* single Pb atom on Se-deficient freestanding monolayer GaSe, one Se atom removed from the top surface, at the energy maximum along the penetration reaction coordinate: r2SCAN+rVV10 deformation energy of the sheet 4.28 eV